Simulation summary

transition-state theory on ωB97M-V//r2SCAN+rVV10 gives methoxo(methyl)bis(methylcyclopentadienyl)hafnium adsorbed on a full inhibitor layer of acetic acid (bound by AcOH + OH* → C2H3O2* + H2O; 6.7 per nm²), less one molecule per cell, on OH-terminated amorphous HfO₂ (6.7 OH nm⁻²) (at a gas pressure of 10 Pa, in a 1.19 nm² simulation cell) (remark: not checked against measurements; one patch of a glass that a learned potential made; with estimated vibrations) a log10 θeq of the intact molecule at 250 °C, neglecting reactions of -7.3.